DFT results

DFT (r2SCAN) predicts that an O atom (bonded to 2 In, 1 Ga and 1 Zn at 1.88 to 2.22 Å) in amorphous phase of In-Ga-Zn-O with 1:3:2 cation stoichiometry (quenched sample no. 8, free of defects) (remark: such values missed their lab check; a learned potential made the glass; the sign means little, as η is near 1) has a quadrupole coupling C_Q of ¹⁷O of 2.96 MHz and a field-gradient asymmetry η of 0.93. r2SCAN with HSE06 band edges + a polaron self-interaction correction predicts that a sodium-for-zirconium substitution (NaZr) in tetragonal ZrSiO<sub>4</sub> [I4<sub>1</sub>/amd, No. 141] (remark: an unsure finite-size correction; a charge may not be stable; the host's gap may be too narrow; the carriers probably lie mostly on the host's atoms) has a transition level above valence band (-2/-3) of 1.91 eV and a transition level below conduction band (-2/-3) of 4.54 eV. r2SCAN+rVV10 predicts that a free-standing (101) film of 8 cation layers cut from polar orthorhombic (Pca21) Hf0.5Zr0.5O2 (polar axis c, Hf and Zr in alternate planes, with 1 × (O added as a peroxide) on each face per 37 Å² cell) (remark: not checked against measurements) has an energy of the crystal that it was cut from relative to the bulk monoclinic (P21/c) phase of 38.7 meV per cation. hybrid DFT (HSE06) predicts that a gallium–platinum defect pair (GaSi–PtSi) in diamond cubic Si (charge 0, spin 1/2, about Cs symmetry, nucleus: Si with 4 Si at 2.35 to 2.36 Å, 3.95 Å from the atom with the most spin, mean of 2 alike) (remark: the isotropic part lacks core polarization) has a principal ²⁹Si hyperfine value (smallest in size) of -18.6 MHz, a principal ²⁹Si hyperfine value (middle in size) of -19.7 MHz and a principal ²⁹Si hyperfine value (largest in size) of -33.7 MHz.